Computed values

Compound  Symmetry  Case  Method  Total energy per atom referenced to zero strain [meV atom⁻¹]  Tension-positive uniaxial stress [GPa]
In4PAs2Sb  Amm2, #38  under uniaxial strain of +1.6% in the [010] direction  r²SCAN  1.714  1.159